First-principles data

Calculations on trigonal Ta$_3$PoI$_7$ (space group P3m1) with r²SCAN+rVV10 yield a nearest neighbours (Ta–I) of 2.74 Å and a nearest neighbours (Ta–Po) of 2.80 Å.